Computed values

| crystal | symmetry | functional | cell volume per atom [Å³/atom] |
|---|---|---|---|
| TiSiC₂ | No. 156 | DFT-LDA | 11.2 |